DFT results

Formula  Symmetry  System  Theory  Remark  ΔQ (+3/+2) [amu^½ Å]  Maximum displacement of any atom between the q = +3 and q = +2 geometries [Å]
hafnium dioxide (HfO2)  Pca2_1  C_O center, on the O site with 4 Hf neighbours at a mean 2.18 Å, net spin 1 μB at charge +3 and 0 μB at charge +2  HISS  it has rearranged away from the named sites  2.93  0.16